DFT results

Crystal, Space group, System, Method, Volume per atom [Å³ per atom]
Li₅HF₄, "R3̄m, no. 166", -, PET-MAD-S 1.6 (machine-learned potential), 8
Sn3Si2, R3m, +0.8% uniaxial strain along [11-20], N12, 28
Cu₅Ni₃, "Cmmm, no. 65", -, r²SCAN, 11
silver tetracyanoborate (AgBC₄N₄), "P4̄3m, no. 215", -, r²SCAN, 19
Ag2CdPbO4, P2/m, -, MACE-MPA-0 (machine-learned potential), 15
RbLiH2Br2Cl2, P1, -, PET-MAD-S 1.6 (machine-learned potential), 26
bromoform (CHBr₃), "P6₃, no. 173", under 8 GPa, rVV10, 18
Sc₃TiSn₂N₂, "P3m1, no. 156", -, SevenNet-l3i5 (machine-learned potential), 17